Computed values

MS-PBEl gives Ag1 Cu2 Pt4 Ti3 (space group Pmmm) (remark: doubtful: it includes the strain energy of another functional's geometry) an energy of mixing from Pt4AgCu5 and Pt4AgTi5 in the Pmmm structure of -103.8 meV/atom.
GGA-PBEsol predicts that Ag1 Cu1 Pt4 Ti4 (space group Pmm2) (remark: doubtful: the cell and its end members may not have kept one structure) has an energy of mixing from Pt4AgCu5 and Pt4AgTi5 in the Pmmm structure of -37.83 meV/atom.